DFT results

Al2GaInN4 [#156] was studied in SevenNet-0 (machine-learned potential), where its volume equals 12.2 Å³ per atom.